DFT results

At the GW (G0W0 from PBE) level, cubic BaTiO3 (Pm-3m) (-1.6% biaxial strain in the (001) plane) shows a theoretical lowest direct bandgap of 3.183 eV. Experiment gives unstrained BaTiO3 (Pm-3m) a band gap of 3.41 eV (thermal gap from high-temperature equilibrium conductivity (above 600 C), conductivity minimum vs PO2).